1. Al6Co5 (Immm, #71): r²SCAN shear modulus 112 GPa, Young's modulus 269 GPa
2. TcMg2 (P4/nmm, #129): r²SCAN net magnetic moment 0.00 μB/atom
3. CuSbSe (Pbcn, #60): HSE calculated band gap 0.55 eV
4. Ti3Sc2Si4 (P21/c, #14), (001) surface plane: r²SCAN work function 3.67 eV
5. Re2Be (I4/mcm), (332) surface: r²SCAN work function 4.83 eV
6. FeMn2B2 (P4/mbm, #127): PBEsol+DMFT at 600 K with a fixed double counting, paramagnetic paramagnet's gap by DMFT 0.0 eV, mass enhancement by DMFT 3.37, electronic heat capacity coefficient γ by DMFT, per formula unit 86.4 mJ/(mol K²), largest instantaneous local moment along one axis by DMFT 2.32 μB, paramagnet's largest lasting local moment along one axis by DMFT 1.38 μB
7. CoMo3B3 (Cmcm, #63): r²SCAN formation energy -0.48 eV/atom
8. In5Pt (I4/mcm, #140), NM calculation: r²SCAN+rVV10 volume 22.7 Å³/atom
9. CaPdBi2 (P4/nmm): r²SCAN+rVV10 formation energy -0.61 eV/atom
10. HgBaS2 (Pmc21, #26): HSE calculated least direct gap 2.03 eV, calculated band gap with spin-orbit coupling 1.95 eV
11. Zn3Sr2Si (Cm, #8): r²SCAN bulk modulus 46 GPa
12. wurtzite CdTe (P63mc, #186), (10-10) surface plane: r²SCAN+rVV10 surface energy 0.33 J/m2
13. Cd2OTe (I-42d, #122): r²SCAN volume 23.8 Å³/atom
14. BiIn2Pt9 (P4/mmm, #123): r²SCAN net magnetic moment 0.00 μB/atom
15. tetragonal FeBiO3, (111) surface plane: r²SCAN+U surface energy 0.96 J/m2
16. AlCeSi2 (P-3m1, #164), (10-12) surface plane: r²SCAN surface energy 0.84 J/m2